Task: estimate the G0W0 from r2SCAN (with r2SCAN's spin-orbit coupling added) result for AsSe2 [#4].
Answer: calculated least direct gap by G0W0 with spin-orbit coupling 1.58 eV and calculated excess of the least direct gap over the band gap by G0W0 with spin-orbit coupling 0.05 eV